Computed values

interstitial O near the interface of SiO2 on 4H-SiC(1-100), 1.8 Å into the 4H-SiC from interface 2, bonded to 1 C + 1 Si at charge +2, bonded to 3 Si at charge -2 / HISS (remark: one site in one model; a metastable level in HSE06; includes a wider rearrangement of the stack; the same calculation in HSE06 missed its lab check) / E$_{t}$ − E$_{v}$ (-1/-2), 4H-SiC: 2.49 eV
C dangling bond (backed by three Si) with added OH near the interface of Al2O3 on 4H-SiC(0001), 1.1 Å into the 4H-SiC from interface 2, the C face, (000-1), of 4H-SiC against Al2O3 / HISS (remark: one site in one model; a lower structure may be missing; the passivant also bonds to other atoms; the passivant doesn't stay bonded at the defect; the defect moves or rebonds away from this site; its depth differs with its charge; the same calculation in HSE06 missed its lab check) / E$_{t}$ − E$_{v}$ (+1/0), 4H-SiC: 0.07 eV